- monoclinic HfO2 (P21/c, #14), B_i, lowest-energy structure on the migration pathway: PBEsol (remark: a rival form or path lies close; not checked against measurements) lowest principal value of the elastic dipole tensor for q = +3, EF = E_VBM (positive = expansive) -4.5 eV, P2 (principal elastic dipole components ordered P1 ≤ P2 ≤ P3, positive = expansive), q = +3, EF = E_VBM 11.8 eV, highest elastic dipole principal value for the defect with charge +3, Fermi level at the top of the valence band (expansion positive) 17.1 eV
- polar dissociation of an isolated NiFCl molecule to NiCl⁺ and F⁻ by electron impact: r2SCAN-D4//ωB97X-D3(BJ) (remark: not checked against measurements) thermochemical onset at 0 K 10.64 eV
- Cl substituting for Ir at the metastable form of the coincidence interface of IrAl(110) with O-terminated α-quartz SiO2(0001), substituting on the most compressed Ir site, one solute atom per 1.27 nm², matched at 10:6 surface cells, rotated by 0°, SiO2 strained by 1.4% and -0.6%: r2SCAN (remark: not checked against measurements; an idealized interface, with no sites tried inside the SiO2; the partner has distorted; the clean interface may be only metastable; the host has moments that may be an artifact; the solute relaxes over 1 Å off that site) solute binding energy relative to a substitutional site in bulk IrAl, negative if bound -5.30 eV
- isolated neutral Ne–Mg diatomic system, for the lowest-energy unrestricted determinant found: scalar-relativistic r2SCAN ⟨S²⟩ at 0.8 Å 0.00, ⟨S²⟩ at 0.9 Å 0.00, ⟨S²⟩ at 1 Å 0.00, ⟨S²⟩ at 1.1 Å 0.00, ⟨S²⟩ at 1.2 Å 0.00, ⟨S²⟩ at 1.3 Å 0.00